| compound | case | functional | remark | result |
|---|---|---|---|---|
| free-standing ZrO2 slab (parent phase: monoclinic P21/c, orientation: (010), cation layers: 6) | with 1 × (3 O replaced by 2 N) on each face per 27 Å² cell | r2SCAN+rVV10 | not checked against measurements; the k-mesh can miss a band edge | electron affinity (EA) based on the bulk conduction band edge, averaged over the top and bottom surfaces 1.99 eV |
| a free-standing (112) film of 8 cation layers cut from tetragonal (P42/nmc) HfO2 | indexed on a 3.6 × 3.6 × 5.2 Å cell, with 1 × (O replaced by NH) on each face per 36 Å² cell | HSE06 on r2SCAN+rVV10 geometries | not checked against measurements; it may have no barrier to the lower form; sensitive to the arrangement of H; only metastable; the k-mesh can miss a band edge | χ (mean of both faces) 1.25 eV; computed bandgap (counting any surface states) 5.25 eV |
| 9-cation-layer α-Ga2O3(10-10) slab (corundum, R-3c) in vacuum | indexed on a 5.0 × 5.0 × 13.4 Å cell, bare | one-shot HSE06 on r2SCAN+rVV10 orbitals and geometries | not checked against measurements; the k-mesh can miss a band edge | electron affinity (EA) based on the bulk conduction band edge, averaged over the top and bottom surfaces 4.03 eV |
| 6-cation-layer unsupported (101) slab of anatase TiO2 (space group I41/amd) | 2×1 cell, bare, doped with 1 Ce for Ti per 39 Å² cell, dopants in the second cation layer | one-shot HSE06 on r2SCAN+rVV10 orbitals and geometries | not checked against measurements; one-shot gaps come out too wide in this compound; the k-mesh can miss a band edge | electron affinity of the surface near the dopants 3.79 eV; χ (surface far from the dopants) 3.80 eV; computed bandgap (counting any surface states) 4.59 eV |
| free-standing Hf0.5Zr0.5O2 slab (parent phase: monoclinic P21/c, orientation: (011), cation layers: 8) | Hf and Zr in alternate planes, with 3 NH3 taken up on each face per 38 Å² cell | r2SCAN+rVV10 | not checked against measurements; sensitive to the arrangement of H; the k-mesh can miss a band edge | electron affinity from the bulk band edge for the surface with the higher vacuum level 0.19 eV; electron affinity from the bulk CBM at the surface with the lower vacuum level 0.12 eV |
| a free-standing (110) film of 6 cation layers cut from rutile (P42/mnm) TiO2 | 2×1 cell, bare, doped with 1 N for O and 1 F for O per 38 Å² cell, dopants in the outermost cation layer | one-shot HSE06 on r2SCAN+rVV10 orbitals and geometries | not checked against measurements; one-shot gaps come out too wide in this compound; the k-mesh can miss a band edge | electron affinity of the surface near the dopants 4.08 eV; χ (surface far from the dopants) 4.38 eV; computed bandgap (counting any surface states) 3.47 eV |
| unsupported (110) slab of rutile GeO2 (space group P42/mnm) containing 8 cation layers | bare | r2SCAN+rVV10 | not checked against measurements; the k-mesh can miss a band edge | electron affinity (EA) based on the bulk conduction band edge, averaged over the top and bottom surfaces 6.01 eV |
| free-standing wurtzite (P6_3mc) ZnO(0001) slab with 7 cation layers | 2×2 cell, with 2 × (OH⁻ added on the positive face and H⁺ added on the negative face) per 36 Å² cell | r2SCAN+rVV10 | not checked against measurements; sensitive to the arrangement of H; the k-mesh can miss a band edge | χ (bulk CBM, P⁺ surface) 3.19 eV; EA (bulk band edge, negative polar face) 3.60 eV |
| unsupported (100) nanosheet of 2 cation layers taken from the Pbcn polymorph of SnO2 (isostructural with α-PbO2) | indexed on a 4.7 × 5.7 × 5.2 Å cell, bare | HSE06 on r2SCAN+rVV10 geometries | not checked against measurements; the k-mesh can miss a band edge | electron affinity (EA) based on the bulk conduction band edge, averaged over the top and bottom surfaces 6.46 eV |